Computed values

methylated amorphous SiO2 (a model of SiOCH), with 2.8 Si-CH3 and 1.4 OH per nm², reaction O-H* + SiH3(NSi2H6) → O-SiH2(NSi2H6)* + H2, 1.45 nm² cell by optB88-vdW//r2SCAN+rVV10 (remark: r2SCAN+rVV10 missed its lab check on barriers; one patch of a glass that a learned potential made; the slab may have a lower form) → energy barrier with respect to the adsorbed state 1.55 eV, TS energy relative to separated reactants 0.77 eV
H/Si(100)-(2×1) at one H per dimer atom, reaction Si-H* + MoO2Br2 → Si-(MoO2Br2·H)*, 1.18 nm² of surface per supercell by r2SCAN+rVV10 (remark: this method missed its lab check on barriers) → energy barrier with respect to the adsorbed state 0.76 eV, TS energy relative to separated reactants 0.29 eV